Computed values

Compound, Symmetry, Case, Theory, Remark, Result
ligand dissociation step Al(N(CH3)2)F2_ads → AlF2_ads + N(CH3)2_ads on the Al-terminated NiAl(100) slab, -, -, rev-vdW-DF2, -, Al-N distance in the transition state (breaking bond) 3.22 Å; magnitude of the transition state's imaginary frequency (rigid slab) 99 cm-1; net Bader charge on the adsorbate in the transition state -1.61 e; zero-point correction to the forward barrier -0.07 eV
"Cl-doped 2H-WSe2 (P63/mmc, 6.25% of Se sites substituted, 2.0×10²¹ cm⁻³)", -, "bulk layered crystal, periodic array of neutral dopants, at the undoped r2SCAN+rVV10 lattice, no spin-orbit coupling", LAK on r²SCAN+rVV10 geometries, the same calculation in HSE06 missed its lab check, calculated change in the band gap on doping (between the host-like band edges) -0.003 eV
isolated slab with 6 metal-atom layers built from bulk ferroelectric Pca21 ZrO2 in the (001) orientation, -, "polar axis c, 1×2 cell, with 2 × (OH⁻ added on the positive face and H⁺ added on the negative face), doped with 2 In for Zr and 1 O vacancy per 53 Å² cell, dopants in the middle layers", r²SCAN on r²SCAN+rVV10 geometries, not checked against measurements; includes a rearrangement of a face; sensitive to the arrangement of H; its sign can depend on which middle layer the dopants took, change on doping in the vacuum-level step (polarization's positive face minus polarization's negative face) -1.35 eV
reaction CH4* → CH3* + H* on Si-terminated tetragonal MoSi2(112) precovered with 6.5 CH3 per nm², -, 1.24 nm² cell, harmonic transition-state theory on RPBE//rev-vdW-DF2, "the surface itself rearranges; the layer rearranges into a higher form than its reference, and a lower one may exist; an adsorbed state may be short-lived; the layer has a lower arrangement that the search missed; may include a further rebuilding of the surface", "log10 of the backward rate constant in s⁻¹ (300 °C, per site at unit coverages) 2.5"
the reaction HCOOH* → CHOH* + O* on Mo(110) precovered with 2.3 acac per nm², -, "1.75 nm² cell, acac: acetylacetonate", harmonic transition-state theory on RPBE//rev-vdW-DF2, "the layer has a lower arrangement that the search missed; the reactant is unbound in this method, so this means little", log10 of the forward rate constant in s⁻¹ (200 °C) 13.0; log10 of the forward rate constant in s⁻¹ (300 °C) 13.1; log10 of the forward rate constant in s⁻¹ (400 °C) 13.1
unsupported 6-cation-layer Hf0.5Zr0.5O2 (101) slab cleaved from the tetragonal P42/nmc phase, -, "indexed on a 3.6 × 3.6 × 5.2 Å cell, Hf and Zr in alternate planes, bare, doped with 2 Lu for Hf and 1 O vacancy per 45 Å² cell, dopants in the outermost cation layer", one-shot HSE06 on r²SCAN+rVV10 orbitals and geometries, not checked against measurements; the doped film is only metastable; the k-mesh can miss a band edge; 4f levels left out, ionisation energy (face near the dopants) 7.44 eV; ionisation energy (far face) 7.76 eV; electron affinity (face near the dopants) 1.92 eV; electron affinity (far face) 2.24 eV; calculated band gap (counting any surface states) 5.52 eV
diffusion of the interstitial H along the Σ7 (321)[-111] symmetric tilt grain boundary in CsCl-type RuAl, -, -, DFT (r2SCAN), not checked against measurements, segregation energy from the same defect in bulk RuAl (negative if bound) -0.44 eV
the reactant complex of the gas-phase ligand exchange ScCl3 + GeH4 → ScHCl2 + GeH3Cl, -, singlet, ωB97X-D3(BJ), -, Sc-Cl distance (bond that the reaction breaks) 2.29 Å; Sc-Cl Mayer bond order (bond that the reaction breaks) 1.04; Ge-H distance (bond that the reaction breaks) 1.57 Å; Ge-H Mayer bond order (bond that the reaction breaks) 0.71; Sc-H distance (bond that the reaction forms) 2.09 Å; Sc-H Mayer bond order (bond that the reaction forms) 0.24
product complex of the gas-phase protolysis Rh(MeCp)(chd) + CH3CH2OH → Rh(CH3CH2O)(chd) + MeCpH, -, "singlet; MeCpH: 1-methylcyclopentadiene, chd: 1,3-cyclohexadiene", r²SCAN-D4//ωB97X-D3(BJ), not checked against measurements, enthalpy at 298 K relative to the separated reactants 65.8 kJ/mol
non-crystalline Ta2O5 carrying 4.7 OH per nm² of surface, -, "O atom (bonded to H and C, and to Ta of the surface) of intact adsorbed MeOH, coverage 0.79 per nm²", r²SCAN on r²SCAN+rVV10 geometries, "one small patch, and a learned potential made the glass; the surface is metastable, as it has a lower form", "Bader charge of O (ground state) -1.18 e; Bader charge of O (with the core hole, counting its charge) -0.72 e; adsorbate's gain of Bader electrons with the core hole (which overstates the charge transfer) 0.15"
polar orthorhombic (Pca21) ZrO2 with Be on 3.12% of the cation sites and compensating vacancies on 1.56% of the O sites, -, "(111) film at -2% biaxial strain, one quasi-random Zr31BeO63 cell, uniform polarization reversal with oxygen crossing the cation planes, through Pbcm", r²SCAN+rVV10, -, mean travel of the anions relative to the cations 0.747 Å; effective charge of an anion over its travel -1.99 e
TiCpCl3 adsorbed on Si-terminated C54-TiSi2(111) precovered with 3.7 N(CH3)2 per nm², -, 1.36 nm² cell, rev-vdW-DF2, -, longest Ti-C bond length within the adsorbate 2.39 Å; C-C bond length within the adsorbate 1.42 Å; longest Ti-Cl bond length within the adsorbate 2.27 Å
molybdenum monocarbide, P-6m2, iron at the molybdenum position (Fe_Mo), RPBE on r²SCAN geometries, -, magnetic moment of Fe 0 μB
zinc-blende indium monophosphide, -, "oxygen-silicon pair (O_P–Si_In), charge +1, spin 1/2, about Cs symmetry", hybrid DFT (HSE06), this charge is never the stable one, net spin on all the In atoms 0.57 electrons; net spin on all the O atoms 0.09 electrons; net spin on all the P atoms 0.33 electrons; net spin on all the Si atoms 0.01 electrons
"Pt(111), with a quarter layer of O in fcc hollows (2×2)", -, "surface O atom (bonded to 3 Pt, and to Si of the adsorbate; 0.2 Å above the adsorbate-free surface's top heavy atom) beside reacted SiMe3Cl (split into C3H9Si (on O) and Cl (on Pt)), coverage 0.94 per nm²", RPBE ΔSCF on r²SCAN+rVV10 geometries, "its lab check passed, but had no case like this; other products may be lower", "core-level O 1s binding energy (from the Fermi level, calibrated to one measured line) 530.41 eV"
amorphous In-Zn oxide (In:Zn = 1:2), -, "O atom (bonded to 1 In and 3 Zn; 2.67 Å from the defect) at an O vacancy holding two H (charge +2; as one H on metal and a hydroxyl; the missing O was bonded to 1 In and 3 Zn; nearest metals Zn at 1.9 Å, Zn at 2.0 Å, In at 2.2 Å, Zn at 2.2 Å and Zn at 2.8 Å)", HSE06 on r²SCAN geometries, such values missed their lab check; a learned potential made the glass, quadrupole coupling C_Q of ¹⁷O 2.40 MHz